Calculated properties

MnCo3PtNi3 in P-4m2
functional: PBEsol
unit-cell parameter a: 3.556 Å
cell parameter along the c axis: 7.111 Å
density: 11.14 g/cm^3
average distance from each atom to its closest neighbor: 2.488 Å